{"formula": "silicon", "case": "potassium interstitial migration, path: the lowest for long-range travel, charge +1", "xc": "DFT (r2SCAN)", "remark": "this method missed its lab check", "lowest principal component of the activation elastic dipole tensor, transition state minus the orientation average of the ground state (positive if the crystal expands) [eV]": -12.9, "middle eigenvalue of ΔP = P_saddle − ⟨P_ground state⟩, with ⟨ ⟩ the average over orientations (positive for lattice expansion) [eV]": 8.1, "largest eigenvalue of ΔPij = Pij(saddle) − ⟨Pij(ground state)⟩ averaged over orientations (positive for lattice expansion) [eV]": 8.1}
{"formula": "InGaZnO4 (amorphous, low density, 5.24 g/cm³)", "case": "O atom (neighbours Ga at 1.80 Å (which has 3 O), Zn at 1.90 Å (4 O), In at 2.12 Å (5 O); 2.81 Å from the defect) at an O vacancy holding one H (charge +1; as H on metal; the missing O was bonded to 2 Ga and 1 Zn; nearest metals Ga at 1.8 Å, Ga at 1.9 Å, Zn at 2.6 Å, Zn at 3.0 Å and Zn at 3.2 Å)", "xc": "HSE06 on r2SCAN geometries", "remark": "such values missed their lab check; a learned potential made the glass", "¹⁷O quadrupole coupling constant (C_Q) [MHz]": -4.49, "EFG asymmetry parameter η": 0.67}
{"formula": "2-dimethylaminoethanol adsorbed on α-cristobalite SiO2(101) with 4.9 single silanols per nm²", "case": "intact molecule, surface coverage 0.61 nm^-2", "xc": "r2SCAN+rVV10", "adsorbate net charge from Bader analysis [e]": 0.13, "vacuum-level change caused by the adsorbate [eV]": -0.73}
{"formula": "amorphous In-Ga-Zn oxide (In:Ga:Zn = 3:1:2)", "case": "Zn atom (bonded to 4 O; 3.08 Å from the defect) at an O vacancy holding two H (charge +2; as one H on metal and a hydroxyl; the missing O was bonded to 1 In, 1 Ga and 2 Zn; nearest metals Zn at 1.7 Å, Ga at 2.0 Å, Zn at 2.1 Å, In at 3.0 Å and Ga at 3.4 Å)", "xc": "DFT (r2SCAN)", "remark": "not checked against measurements; a learned potential made the glass; includes a lasting rearrangement of the glass; without the cell's charged background, about 0.2 eV higher per unit of positive charge; with the core hole its sign may differ", "initial-state Zn 1s core-level binding energy shift relative to the Zn average in the defect-free film [eV]": 0.07, "initial-state ΔBE(Zn 1s) vs. the same atom without the defect [eV]": -0.04}
{"formula": "amorphous Al2O3 surface with an OH density of 7.2 nm⁻²", "case": "reaction O-[C3H9Si]* + GaMe3 → O-GaMe2* + [C3H9Si]Me (GaMe3 = trimethylgallium) at a full inhibitor layer of (dimethylamino)trimethylsilane (bound by SiMe3(NMe2) + H* → SiC3H9* + C2H7N; 2.7 per nm²), less one molecule per cell,, lateral cell area: 1.11 nm²", "xc": "HSE06-D3(BJ)//r2SCAN+rVV10", "remark": "not checked against measurements; an unconfirmed saddle; one patch of a glass that a learned potential made; the slab has a lower form", "TS energy relative to separated reactants [eV]": 0.99, "ETS − EIS, with the adsorbed state as initial state (IS) [eV]": 2.30}
{"formula": "OH-covered Cu2O(100) (5.6 bridging OH per nm²), a model for native Cu oxide", "case": "reaction SiMe3(NMe2) → SiMe3* + NMe2* (with further changes of bonds; SiMe3(NMe2) = (dimethylamino)trimethylsilane), lateral cell area: 1.43 nm²", "xc": "r2SCAN+rVV10", "dTS(Si–O) of the bond formed in the reaction [Å]": 1.98, "dTS(N–Cu) of the bond formed in the reaction [Å]": 1.93, "dTS(Si–N) of the bond cleaved in the reaction [Å]": 1.99, "lower bound on the magnitude of the imaginary vibrational frequency at the transition state [cm⁻¹]": 67}
{"formula": "gas-phase reaction YCp3(NMe3) → YCp3 + NMe3", "xc": "ωB97M(2)//PBE0-D3(BJ)", "remark": "not checked against measurements", "bond dissociation energy at 298 K (as an enthalpy) [kJ/mol]": 62.6}
{"formula": "vanadium on Mo's site beside O on S's site in free-standing monolayer 2H-MoS2", "xc": "hybrid DFT (HSE06)", "remark": "such values missed their lab check", "trap level Et − Ev (+/0) [eV]": -0.16, "donor ionization energy (+/0) [eV]": 2.38, "vacuum-referenced (+1/0) charge transition level [eV]": -6.53, "acceptor ionization energy (0/-) [eV]": 0.88, "trap depth Ec − Et (0/-) [eV]": 1.34, "vacuum-referenced (0/-1) charge transition level [eV]": -5.50}
{"formula": "gaseous IrCp(CO)", "case": "name: carbonyl(cyclopentadienyl)iridium", "xc": "binary-encounter-Bethe (BEB) theory on Hartree-Fock orbitals with an ωB97M-V threshold", "remark": "not checked against measurements; Hartree-Fock's electronic state may differ from DFT's; a ground state's spin is unsure", "electron-impact TICS at 8 eV [Å²]": 0.138, "electron-impact TICS at 10 eV [Å²]": 0.728, "electron-impact TICS at 12 eV [Å²]": 1.70, "electron-impact TICS at 15 eV [Å²]": 3.48, "electron-impact TICS at 20 eV [Å²]": 7.02, "electron-impact TICS at 30 eV [Å²]": 12.7}
{"formula": "single Ag-for-Si substitution in the terminating Si plane of TaSi2(10-12)", "xc": "BEEF-vdW on rescaled rev-vdW-DF2 geometries", "remark": "the same calculation in rev-vdW-DF2 missed its lab check on pure metals", "E_f(Ag_Si) with respect to solid Ag and Si [eV]": 1.40, "seg. energy (ref. like site at depth 4.2 Å, negative favors this site) [eV]": -1.15}
{"formula": "rock salt ZnO with Mg on 66.7% of the cation sites", "case": "stress-free, one quasi-random Mg32Zn16O48 cell", "xc": "DFT-LDA", "remark": "not checked against measurements", "a [Å]": 4.179}
{"formula": "bare Cu(111) slab", "case": "reaction [C2H5O]* + RuCp2 → C5H5* + [C2H5O]Ru(C5H5) (RuCp2 = bis(cyclopentadienyl)ruthenium) at a full inhibitor layer of ethanol (bound by EtOH → C2H5O* + ½ H2; 4.7 per nm²), less one molecule per cell,, in-plane cell area 1.48 nm², pressure of the gas 10 Pa", "xc": "transition-state theory on optB88-vdW//r2SCAN+rVV10", "remark": "not checked against measurements; a lower path may exist; an inhibitor lifts off the surface, over an unknown barrier; from a constrained structure, not a true saddle; the true top may be higher; with estimated vibrations", "log10(net TOF / s⁻¹) at 150 °C, without competing reactions": -22.9, "log10(net TOF / s⁻¹) at 250 °C, without competing reactions": -18.4, "log10(net TOF / s⁻¹) at 350 °C, without competing reactions": -15.4}